First-principles data

a single Ru adatom on the W(110) surface whose outermost layer is one-quarter In was studied in transition-state theory on RPBE with r2SCAN+rVV10's prefactor (remark: not checked against measurements; the added element's arrangement is assumed), where its hopping rate per path in the easiest direction at 25 °C equals 4.8e-17 s⁻¹, its hopping rate per path in the easiest direction at 100 °C equals 2.9e-11 s⁻¹, its hopping rate per path in the easiest direction at 250 °C equals 0.00011 s⁻¹ and its hopping rate per path in the easiest direction at 400 °C equals 0.49 s⁻¹.
Within transition-state theory on r2SCAN+rVV10 with PBEsol's prefactor, an O adatom on Ti(0001) (remark: this method missed its lab check on barriers) is found to have a hopping rate per path in the easiest direction at 25 °C of 130 s⁻¹, a hopping rate per path in the easiest direction at 100 °C of 20000 s⁻¹, a hopping rate per path in the easiest direction at 250 °C of 6.1e+06 s⁻¹ and a hopping rate per path in the easiest direction at 400 °C of 1.5e+08 s⁻¹.
a Gd adatom on Ag(111) was studied in transition-state theory on PBEsol with r2SCAN+rVV10's prefactor (remark: the same calculation in r2SCAN+rVV10 missed its lab check on barriers; only a scale, as the barrier is under 3 kT), where its hopping rate per path in the easiest direction at 25 °C equals 4.2e+11 s⁻¹, its hopping rate per path in the easiest direction at 100 °C equals 5.1e+11 s⁻¹, its hopping rate per path in the easiest direction at 250 °C equals 6.4e+11 s⁻¹ and its hopping rate per path in the easiest direction at 400 °C equals 7.2e+11 s⁻¹.
a single Rh adatom on Rh(111) with In in a quarter of its top layer was studied in transition-state theory on RPBE with PBEsol's prefactor (remark: not checked against measurements; the added element's arrangement is assumed), where its hopping rate per path in the easiest direction at 25 °C equals 280 s⁻¹, its hopping rate per path in the easiest direction at 100 °C equals 25000 s⁻¹, its hopping rate per path in the easiest direction at 250 °C equals 4.2e+06 s⁻¹ and its hopping rate per path in the easiest direction at 400 °C equals 7.1e+07 s⁻¹.
Within transition-state theory on HSE06//r2SCAN+rVV10 with r2SCAN+rVV10's prefactor, a single Sn adatom on monolayer MoS2 (remark: the same calculation in r2SCAN+rVV10 missed its lab check on barriers; functionals disagree on its spin) is found to have a hopping rate per path in the easiest direction at 25 °C of 3.2e+08 s⁻¹, a hopping rate per path in the easiest direction at 100 °C of 1.3e+09 s⁻¹, a hopping rate per path in the easiest direction at 250 °C of 6.2e+09 s⁻¹ and a hopping rate per path in the easiest direction at 400 °C of 1.5e+10 s⁻¹.
Within transition-state theory on r2SCAN+rVV10 with PBEsol's prefactor, a single Mo adatom on the Ru(0001) surface whose outermost layer is one-quarter Sn (remark: not checked against measurements; the slab's magnetism may be an artefact; the added element's arrangement is assumed) is found to have a hopping rate per path in the easiest direction at 25 °C of 4.1e-16 s⁻¹, a hopping rate per path in the easiest direction at 100 °C of 1.7e-10 s⁻¹, a hopping rate per path in the easiest direction at 250 °C of 0.00040 s⁻¹ and a hopping rate per path in the easiest direction at 400 °C of 1.4 s⁻¹.
Within transition-state theory on PBEsol with r2SCAN+rVV10's prefactor, a Zn adatom on Mo(110) (remark: the same calculation in r2SCAN+rVV10 missed its lab check on barriers) is found to have a hopping rate per path in the easiest direction at 25 °C of 1.4e+08 s⁻¹, a hopping rate per path in the easiest direction at 100 °C of 9.4e+08 s⁻¹, a hopping rate per path in the easiest direction at 250 °C of 8.3e+09 s⁻¹ and a hopping rate per path in the easiest direction at 400 °C of 2.8e+10 s⁻¹.
an adsorbed Ta monomer on TiN(111) precovered with one monolayer of O in the positions of the next N atoms was studied in transition-state theory on r2SCAN+rVV10 (remark: this method missed its lab check on barriers; an idealized termination; the prefactor is assumed, and may be tenfold off), where its hopping rate per path in the easiest direction at 25 °C equals 5.8e-09 s⁻¹, its hopping rate per path in the easiest direction at 100 °C equals 0.00012 s⁻¹, its hopping rate per path in the easiest direction at 250 °C equals 11 s⁻¹ and its hopping rate per path in the easiest direction at 400 °C equals 6800 s⁻¹.
a single copper adatom on copper (100) with a quarter-monolayer oxygen coverage was studied in transition-state theory on RPBE with r2SCAN+rVV10's prefactor (remark: not checked against measurements; the added element's arrangement is assumed), where its hopping rate per path in the easiest direction at 25 °C equals 20 s⁻¹, its hopping rate per path in the easiest direction at 100 °C equals 3700 s⁻¹, its hopping rate per path in the easiest direction at 250 °C equals 1.5e+06 s⁻¹ and its hopping rate per path in the easiest direction at 400 °C equals 4e+07 s⁻¹.
Cu/Mo(2 ML)/Ta(110) (single adatom, pseudomorphic film) was studied in transition-state theory on PBEsol with r2SCAN+rVV10's prefactor (remark: not checked against measurements; the added element's arrangement is assumed), where its hopping rate per path in the easiest direction at 25 °C equals 2.9e+06 s⁻¹, its hopping rate per path in the easiest direction at 100 °C equals 3.8e+07 s⁻¹, its hopping rate per path in the easiest direction at 250 °C equals 7e+08 s⁻¹ and its hopping rate per path in the easiest direction at 400 °C equals 3.5e+09 s⁻¹.
Within transition-state theory on rev-vdW-DF2, a single Cu adatom on θ-TaN(0001), with a full layer of NH in the places of the next N (remark: the same calculation in r2SCAN+rVV10 missed its lab check on barriers; an idealized termination) is found to have a hopping rate per path in the easiest direction at 25 °C of 1.9e+07 s⁻¹, a hopping rate per path in the easiest direction at 100 °C of 2.6e+08 s⁻¹, a hopping rate per path in the easiest direction at 250 °C of 5.2e+09 s⁻¹ and a hopping rate per path in the easiest direction at 400 °C of 2.7e+10 s⁻¹.
Within transition-state theory on r2SCAN+rVV10, a single B adatom on Ir(111) (remark: this method missed its lab check on barriers) is found to have a hopping rate per path in the easiest direction at 25 °C of 890 s⁻¹, a hopping rate per path in the easiest direction at 100 °C of 94000 s⁻¹, a hopping rate per path in the easiest direction at 250 °C of 1.9e+07 s⁻¹ and a hopping rate per path in the easiest direction at 400 °C of 3.6e+08 s⁻¹.
Within transition-state theory on HSE06//r2SCAN+rVV10 with r2SCAN+rVV10's prefactor, a single aluminum adatom on the silicon (100)-(2×1) surface with one hydrogen atom bonded to every dimer atom (remark: the same calculation in r2SCAN+rVV10 missed its lab check on barriers; may depend on the cell and k-mesh; only a scale, as the barrier is under 3 kT) is found to have a hopping rate per path in the easiest direction at 250 °C of 2.8e+11 s⁻¹ and a hopping rate per path in the easiest direction at 400 °C of 4.6e+11 s⁻¹.
Within transition-state theory on rev-vdW-DF2 with r2SCAN+rVV10's prefactor, a lone Rh ad-atom directly on MgO(100), with no layer in between (remark: the same calculation in r2SCAN+rVV10 missed its lab check on barriers; only a scale, as the barrier is under 3 kT) is found to have a hopping rate per path in the easiest direction at 400 °C of 7.4e+10 s⁻¹.
a single Ru adatom on one layer of pseudomorphic Ni on Co(0001) was studied in transition-state theory on r2SCAN+rVV10 with RPBE's prefactor (remark: not checked against measurements; the added element's arrangement is assumed), where its hopping rate per path in the easiest direction at 25 °C equals 1.8e+10 s⁻¹ and its hopping rate per path in the easiest direction at 100 °C equals 4.7e+10 s⁻¹.
Within transition-state theory on PBEsol with r2SCAN+rVV10's prefactor, Ni/1T-HfS2 monolayer (single adatom) (remark: the same calculation in r2SCAN+rVV10 missed its lab check on barriers) is found to have a hopping rate per path in the easiest direction at 25 °C of 4.5e-07 s⁻¹, a hopping rate per path in the easiest direction at 100 °C of 0.0029 s⁻¹, a hopping rate per path in the easiest direction at 250 °C of 65 s⁻¹ and a hopping rate per path in the easiest direction at 400 °C of 17000 s⁻¹.
a single Cu adatom on bare NiAl(110) was studied in transition-state theory on r2SCAN+rVV10 (remark: this method missed its lab check on barriers), where its hopping rate per path in the easiest direction at 25 °C equals 220000 s⁻¹, its hopping rate per path in the easiest direction at 100 °C equals 5.7e+06 s⁻¹, its hopping rate per path in the easiest direction at 250 °C equals 2.4e+08 s⁻¹ and its hopping rate per path in the easiest direction at 400 °C equals 1.9e+09 s⁻¹.
Co/1T-SnS2 monolayer (single adatom) was studied in transition-state theory on PBEsol with r2SCAN+rVV10's prefactor (remark: the same calculation in r2SCAN+rVV10 missed its lab check on barriers), where its hopping rate per path in the easiest direction at 25 °C equals 1.1e-13 s⁻¹, its hopping rate per path in the easiest direction at 100 °C equals 1.9e-08 s⁻¹, its hopping rate per path in the easiest direction at 250 °C equals 0.018 s⁻¹ and its hopping rate per path in the easiest direction at 400 °C equals 36 s⁻¹.